{"compound": "Hg₂AgI", "space_group": "R3m, #160", "method": "HSE06", "theoretical lowest direct bandgap [eV]": 0.72, "theoretical E_g (with SOC) [eV]": 0.39, "theoretical spin-orbit-corrected direct band-gap energy [eV]": 0.68}